Within rVV10, a sheet of TiPtSe₄ [C2/m, No. 12] (2 monolayers) is found to have an ionization energy of 5.49 eV.
Within DFT-r2SCAN, a (001) film of RbAgS₃ (slab thickness of about 10 Å, indexed in the ordered cell, S atoms nearest the surface replaced with Te) is found to have an ionization energy of 4.93 eV.
Within DFT-HSE06, the (100) surface plane of BaAl₂S₄ [P4/nbm, No. 125] (15.3 Å thick film) is found to have an ionization energy of 6.93 eV.
The (100) surface plane of HoVO₄ [I4₁/amd, No. 141] (7.1 Å thick film) was studied in DFT-PBEsol, where its ionization energy equals 6.41 eV.
The (100) surface plane of Mg₂CdZnO₄ [I4̄2m, No. 121] (9.4 Å thick film) was studied in r²SCAN+D3(BJ)-ATM, where its ionization energy equals 6.25 eV.
Within HISS+SOC, the (010) surface plane of Ba₂HgO₂Br₂ [C2/m, No. 12] (10.6 Å thick film) is found to have an ionization energy of 6.24 eV.
Within r²SCAN+D3(BJ), the (100) surface plane of Sr₂CeO₄ [Pbam, No. 55] (9.1 Å thick film) is found to have an ionization energy of 5.10 eV.
Within HISS, the (010) surface of CdHg2Se3 [Cc] (6.5 Å film) is found to have an ionization energy of 6.09 eV.
Within DFT-r2SCAN, a (110) film of SrTcO3 (about 10 Å thick (on the ordered crystal's own axes), with S for the outermost O) is found to have an ionization energy of 4.53 eV.
Within DFT (LDA), a sheet of In₃GaSe₃S [Pmc2₁, No. 26] (2 monolayers) is found to have an ionization energy of 5.95 eV.
The (112̄0) surface plane of HgIn₄P₄S [R3m, No. 160] (8.3 Å thick film) was studied in DFT-HSE06, where its ionization energy equals 5.85 eV.
Within PBEsol+D3(BJ), the (010) surface plane of MgBi₂O₄ [C2/m, No. 12] (5.0 Å thick film) is found to have an ionization energy of 5.06 eV.